crystal; space group; case; theory; remark; result
CaPdRhY; F-43m; neutral vacancy on the calcium sublattice (VCa), 32-atom cell; HSE06; -; DOS within ~0.4 eV of EF 0.378 states/eV per atom
NbPdZn2; P4/mmm; -; r2SCAN; -; average volume per atom 15 Å3/atom
AlPt6Y2; C2/m; (001) surface plane, 6.0 Å film; optB88-vdW; doubtful: it includes the strain energy of another functional's geometry; surface energy per unit area 1.1 J m-2
NiSiTi; P-62m; (10-10) surface plane, 10.5 Å film; PBEsol; -; work function Φ 3.7 eV